Computed values

Q: What does r²SCAN give for DyFeC2 (space group Amm2) (remark: With all its spins parallel, the crystal lies 20 meV per spin above this order in r2SCAN, which is far more than in the model. So its spins don't follow the model, and none of these values can be relied on)?
A: The Curie–Weiss temperature excluding 4f moments is 226 K.

Task: estimate the r²SCAN result for CoTbGe (space group Pnma).
Answer: Curie–Weiss temperature excluding 4f moments -158 K